Simulation summary

At the DFT (PBE) level, MoTaV2O8 (Cm, monoclinic) shows a volume per atom of 12.8 Å^3/atom. At the DFT (PBEsol) level, a Fe dopant on a Ni site in L10 NiZn (6.25% Fe substitution) shows a cell parameter a of 2.671 Å, a c-axis lattice parameter of 3.235 Å, a ⟨dNN⟩ (dopant site, 12-fold coordination) of 2.554 Å and a ΔV/V (per-atom volumes) of 0.351 %.